Calculated properties

the reaction OsOF₄(g) → OsOF₃(g) + F(g) was studied in CCSD(T)//ωB97X-D3(BJ) (remark: not checked against measurements; some of this molecule's thresholds have a large triples correction), where its dissociation energy at 0 K equals 3.61 eV.
A Ti atom (bonded to 4 N at 1.98 to 2.17 Å and 2 O at 2.15 to 2.22 Å; 3.2 Å from the defect's centre; in the electrode's outer plane) at Al on N's site (2.1 Å into the amorphous Al2O3 from the electrode's outer plane) in a stack of TiN(001)/a-Al₂O₃/TiN(001) stack with 5.2 extra O atoms per nm² was studied in PBEsol ΔSCF on r2SCAN geometries (remark: atoms' shifts narrowly missed their lab check; one small model of the interface; the stack has a lower, rebuilt form; includes a wider rearrangement of the stack; atoms move off their sites), where its Ti 2p3/2 BE (vs. EF, calibrated to one measured line) equals 455.81 eV, its Ti 2p core-level shift (CLS) referenced to the mean binding energy within the electrode in the absence of the defect equals 0.33 eV, its initial-state Ti 2p CLS vs. the mean electrode-interior line without the defect equals 0.34 eV and its ΔEB(Ti 2p), final-state component, with zero at the mean line inside the electrode of the defect-free stack equals -0.01 eV.
wurtzite ZnO doped with 25% Mn on the cation sites (stress-free, one quasi-random Zn36Mn12O48 cell) was studied in HSE (remark: not checked against measurements; an electronic state is unsure), where its static dielectric tensor component ε11 = ε22 at constant strain (3 ∥ c) equals 8.33 and its clamped static relative permittivity along the c axis equals 9.30.
A Zn atom (bonded to 4 O; to 5 O without the defect; 3.64 Å from the defect) at an O vacancy with one H 3.7 Å away (charge -1; as H on metal; the missing O was bonded to 2 Ga and 1 Zn; the metals nearest to the vacant site are Zn at 1.4 Å, In at 1.9 Å, Zn at 2.3 Å, Ga at 3.0 Å and Zn at 3.3 Å) in amorphous InGaZnO_x (In/Ga/Zn molar ratio 1/1/2) was studied in r²SCAN (remark: such values missed their lab check; a learned potential made the glass; metals trap two of the electrons, and in HSE06 such forms are almost never as stable as charge +1), where its ⁶⁷Zn quadrupolar coupling constant C_Q equals -19.1 MHz and its EFG asymmetry parameter η equals 0.59.
A Ga atom (bonded to 4 O and 1 H; to 5 O without the defect; 1.87 Å from the defect) at an O vacancy holding two H (charge 0; as two H on metals; the missing O was bonded to 3 In and 1 Ga; nearest metals In at 2.1 Å, Ga at 2.2 Å, In at 2.4 Å, In at 2.4 Å and Ga at 3.7 Å) in amorphous In-Ga-Zn oxide (In:Ga:Zn = 3:2:1) was studied in r²SCAN (remark: such values missed their lab check; a learned potential made the glass), where its gallium-71 quadrupolar coupling C_Q equals 19.5 MHz and its EFG asymmetry parameter η equals 0.46.
N(CH₃)₂* → CH₃NCH₂* + H* on θ-CuAl₂(101) (Al/Cu-terminated) was studied in r2SCAN+rVV10//rev-vdW-DF2 (remark: not checked against measurements), where its ΔE_rxn (species adsorbed separately) equals 0.46 eV.
Within harmonic transition-state theory on r2SCAN+rVV10//rev-vdW-DF2, the reaction MoCp2Cl2* → Mo(cyclo[CCHCHCHCH])CpCl2* + H* on Mo(110) precovered with 11.4 O per nm² (1.75 nm² cell) (remark: the same calculation in rev-vdW-DF2 missed its lab check on clean surfaces' barriers; the layer has a lower arrangement that the search missed; the layer rearranges into a higher form than its reference, and a lower one may exist; any barrier to entering the layer is left out; may be too fast, as any rise to the separated fragments isn't counted) is found to have a log10 of the reactive sticking coefficient at 300 °C, neglecting site blocking by the layer of 0.0.
Within PBEsol at r2SCAN's lattice, the V_O-Al_Si complex in sinoite (disilicon dinitride oxide) (charge -1, C1 symmetry, local vibrational mode: the 2nd highest of 2, mostly of atoms other than the defect's Al, in a phonon gap) (remark: its lab check passed, but had no case like this) is found to have a harmonic vibrational frequency of 844 cm^-1.